Simulation summary

Crystal	Symmetry	System	Method	Remark	top zone-centre optical mode [cm^-1]
Ge₃SeTi₅	P6₃/mcm	-	MACE-MPA-0 (machine-learned potential)	without LO-TO splitting	355
CdSeTe₂Zn₂	P3m1	-	r²SCAN	without LO-TO splitting	195
NbRu₃TiV	P4mm	-	MACE-MPA-0 (machine-learned potential)	without LO-TO splitting	285
C₂₂H₁₂N₂O₂S	P1̄	2 GPa	rVV10	without LO-TO splitting	3194
Ag2ZnI4	Aem2	-	PET-MAD-S 1.6 (machine-learned potential)	without LO-TO splitting	195
LuMg₂O₆W	C2/m	-	PET-OMAD-S (machine-learned potential)	without LO-TO splitting	755
GePt₄Te₅	R3̄m	-	PET-OMat-S (machine-learned potential)	without LO-TO splitting	153
Nb4Ge2BC	P312	-	MACE-MPA-0 (machine-learned potential)	without LO-TO splitting	626